First-principles data

Ba2MgSn6 (P-3m1) | MACE-MPA-0 (machine-learned potential) | average volume per atom 31 Å^3/atom